Computed values

crystal & space group & case & method & result \\
\hline
V3PN & Cmcm & - & r2SCAN & D_calc 5.99 g/cc; cohesive energy 5.49 eV/atom; Fermi-level density of states 0.631 per eV per atom \\
CrNiBO4 & Pnma & - & r2SCAN & D_calc 4.92 g/cc; energy above the convex hull of competing phases 17 meV atom⁻¹; cohesive energy 5.82 eV/atom \\
Hf3LaN5 & Cm & - & PBEsol & D_calc 9.79 g/cc \\
CuNi2Pd3Te4 & Cm & no spin & r2SCAN & D_calc 9.03 g/cc; cohesive energy 3.68 eV/atom; Fermi-level density of states 0.52 per eV per atom \\
Co3GaGe2 & P6/mmm & - & r2SCAN & D_calc 7.90 g/cc; energy above the convex hull of competing phases 10 meV atom⁻¹; cohesive energy 4.25 eV/atom; Fermi-level density of states 0.34 per eV per atom \\
hypochlorous anhydride & I4_1/amd & - & r2SCAN+D4 & D_calc 2.22 g/cc; energy above the convex hull of competing phases 294 meV atom⁻¹ \\
K2PH2 & Imm2 & - & r2SCAN & D_calc 1.54 g/cc; cohesive energy 2.29 eV/atom \\
Cs2Zn3SnAs4 & Ibam & - & r2SCAN+rVV10 & D_calc 5.48 g/cc; energy above the convex hull of competing phases -22 meV atom⁻¹; cohesive energy 2.70 eV/atom \\
Ag4TiLi3 & P4/nmm & - & r2SCAN & D_calc 6.28 g/cc; energy above the convex hull of competing phases 63 meV atom⁻¹; cohesive energy 2.69 eV/atom; Fermi-level density of states 0.33 per eV per atom \\
LiNb2O6H & Pmn2_1 & - & r2SCAN+rVV10 & D_calc 4.57 g/cc; energy above the convex hull of competing phases 31 meV atom⁻¹; cohesive energy 6.04 eV/atom \\
GaFe & P4/mmm & - & r2SCAN & D_calc 7.99 g/cc; cohesive energy 3.78 eV/atom; Fermi-level density of states 0.372 per eV per atom \\
Sr2CoTcO5 & Pnma & - & r2SCAN+U & D_calc 5.52 g/cc; energy above the convex hull of competing phases 55 meV atom⁻¹ \\